Crystal & Space group & Functional & Result \\
\hline
TlAg2MoBr8 & P-1 & r2SCAN+U+rVV10 shifted to the HSE06 gap & refractive index at 589 nm (at 24° from b) 2.20; refractive index at 589 nm (at 30° from a) 2.34; refractive index at 589 nm (at 14° from c) 2.36 \\
tetragonal CsAcF$_4$ & #123 & r2SCAN shifted to the HSE06 gap & refractive index at 589 nm (across c) 1.53; refractive index at 589 nm (along c) 1.52 \\